DFT results

| Formula | Symmetry | System | Functional | Remark | Result |
|---|---|---|---|---|---|
| MoZrP | #189 | (0001) plane strained biaxially by -1.6% | optB88-vdW | - | N(E_F) 0.455 states/eV per atom |
| Al2PBi | #166 | (0001) plane strained biaxially by -1.2% | DFT (PBEsol) | - | N(E_F) 0.404 states/eV per atom; Fermi velocity averaged over the Fermi surface 10.35 10⁵ m/s; strain-induced change in total energy 2.166 meV/atom; mean biaxial stress (tension positive) -1.420 GPa |
| NbTa3C4 | #221 | (001) plane strained biaxially by +2.4% | DFT (r2SCAN) | - | N(E_F) 0.332 states/eV per atom |
| MoCoNi | I4mm | - | DFT (PBEsol) | - | N(E_F) 1.143 states/eV per atom; Fermi velocity averaged over the Fermi surface 3.083 10⁵ m/s; spin polarization P close to the Fermi level -27.64 %; maximum site-projected spin moment 0.930 μB |
| Re2S3Se | #156 | - | DFT (r2SCAN) | - | N(E_F) 0.714 states/eV per atom; spin polarization P close to the Fermi level 43.66 %; maximum site-projected spin moment 0.624 μB |
| Ga2Li | #191 | - | MS2 | - | N(E_F) 0.336 states/eV per atom |
| NbZrN2 | #141 | (001)-plane biaxial strain: +3%, cell clamped out of plane | DFT (LDA) | - | N(E_F) 0.479 states/eV per atom; mean biaxial stress (tension positive) 19.89 GPa |
| Mn | Fm-3m | - | LAK | - | N(E_F) 1.180 states/eV per atom; Fermi velocity averaged over the Fermi surface 4.333 10⁵ m/s |
| NbVN2 | #187 | (11-20) plane strained biaxially by +2% | DFT (PBEsol) | - | N(E_F) 0.298 states/eV per atom; Fermi velocity averaged over the Fermi surface 3.052 10⁵ m/s |
| MoSb | #221 | - | revPBE | - | N(E_F) 0.940 states/eV per atom; Fermi velocity averaged over the Fermi surface 4.560 10⁵ m/s; isotropic shear modulus μ (Hill approximation) 77.13 GPa; Young's modulus (Voigt–Reuss–Hill average) 198.1 GPa; elastic constant C11 257.7 GPa; elastic constant C12 100.6 GPa |
| TlCoMnNb | #216 | - | DFT (LDA) | not the ground state | N(E_F) 0.345 states/eV per atom; Fermi velocity averaged over the Fermi surface 1.527 10⁵ m/s; maximum site-projected spin moment 0.000 μB |
| BiPb2PO6 | #123 | - | DFT (PBE) | - | N(E_F) 0.149 states/eV per atom |
| copper (Cu) | - | - | DFT (PBEsol) | - | N(E_F) 0.298 states/eV per atom; Fermi velocity averaged over the Fermi surface 10.88 10⁵ m/s |
| delta′-dititanium nitride | #141 | (001)-plane biaxial strain: +3%, cell clamped out of plane | DFT (PBEsol) | - | N(E_F) 0.459 states/eV per atom; strain-induced change in total energy 33.92 meV/atom; mean biaxial stress (tension positive) 13.50 GPa |
| WC-type niobium mononitride | - | cell parameters taken from WN | DFT (PBE) | - | N(E_F) 0.095 states/eV per atom |
| Cd3Pd3Sb2 | #6 | (010) plane strained biaxially by +1% | DFT (LDA) | - | N(E_F) 0.394 states/eV per atom; strain-induced change in total energy 1.366 meV/atom; mean biaxial stress (tension positive) 1.022 GPa |
| ZrHfCN | #187 | (0001) plane strained biaxially by -1% | DFT (PBEsol) | - | N(E_F) 0.252 states/eV per atom |
| TiPO3 | - | free-standing 2D crystal | DFT (r2SCAN) | - | N(E_F) 0.239 states/eV per atom; spin polarization P close to the Fermi level -99.72 %; maximum site-projected spin moment 0.646 μB |
| cubic CaRuO3 | Pm-3m | - | DFT (r2SCAN) | - | N(E_F) 0.217 states/eV per atom; spin polarization P close to the Fermi level -68.55 %; isotropic shear modulus μ (Hill approximation) 87.12 GPa; Young's modulus (Voigt–Reuss–Hill average) 227.3 GPa; elastic constant C11 409.5 GPa; elastic constant C12 85.91 GPa |
| Au4PbSnP4 | Amm2 | - | vdW-DF-cx | - | N(E_F) 0.345 states/eV per atom |
| molybdenum phosphide (MoP) | #194 | - | DFT (PBE) | doubtful | N(E_F) 0.470 states/eV per atom |
| ZnPdPtCo | #25 | (100) plane strained biaxially by +2% | DFT (PBE) | - | N(E_F) 0.869 states/eV per atom; Fermi velocity averaged over the Fermi surface 2.883 10⁵ m/s; spin polarization P close to the Fermi level -68.56 %; maximum site-projected spin moment 2.013 μB; strain-induced change in total energy 10.31 meV/atom; mean biaxial stress (tension positive) 5.762 GPa |
| NiCoZnSi | F-43m | at 6 GPa | DFT (PBE) | - | N(E_F) 0.697 states/eV per atom; Fermi velocity averaged over the Fermi surface 4.552 10⁵ m/s |
| NbWS2Te2 | #156 | - | rVV10 | - | N(E_F) 0.854 states/eV per atom |
| Sn2Si3Ge4C | P3m1 | at 4 GPa | DFT (PBEsol) | doubtful: the k-mesh, or the interpolation on it, may be too coarse | N(E_F) 0.259 states/eV per atom |
| Cd3S2Se | #164 | - | PBEsol+SOC | - | N(E_F) 0.094 states/eV per atom |
| InBP2 | #160 | P = 3 GPa | DFT (PBE) | - | N(E_F) 0.133 states/eV per atom |
| Si2GeC | #186 | (0001) plane strained biaxially by +1.5% | r2SCAN+SOC | - | N(E_F) 0.156 states/eV per atom |
| CuAgTi2 | #99 | (001)-plane biaxial strain: +1.5%, cell clamped out of plane | DFT (r2SCAN) | - | N(E_F) 0.587 states/eV per atom; Fermi velocity averaged over the Fermi surface 3.699 10⁵ m/s; strain-induced change in total energy 6.214 meV/atom; mean biaxial stress (tension positive) 4.070 GPa |
| AlGaNP | #25 | under uniaxial strain of +1% in the [100] direction | DFT (LDA) | - | N(E_F) 0.020 states/eV per atom |
| Pd2HoCa | #225 | (001) plane strained biaxially by -1.5% | DFT (PBE) | not the ground state; doubtful | N(E_F) 7.615 states/eV per atom |
| BaSrTa2O6 | P4/mmm | +0.8% uniaxial strain along [100] | DFT (PBEsol) | doubtful: the k-mesh, or the interpolation on it, may be too coarse | N(E_F) 0.234 states/eV per atom |